Simulation summary

HSE06 gives CdPbSTe (No. 25) a lowest q = 0 optical phonon frequency ν_opt (minus sign if imaginary) of 45.30 cm-1.

GGA-PBEsol gives InBPAs (No. 25) a lowest q = 0 optical phonon frequency ν_opt (minus sign if imaginary) of 23.92 cm-1.

r²SCAN predicts that CoInSi (No. 11) has a lowest q = 0 optical phonon frequency ν_opt (minus sign if imaginary) of 109.9 cm-1.

HSE06 predicts that CdHg2ZnS4 (Cm) (-1.5% uniaxial strain along [100], other dimensions held) has a lowest q = 0 optical phonon frequency ν_opt (minus sign if imaginary) of 25.60 cm-1.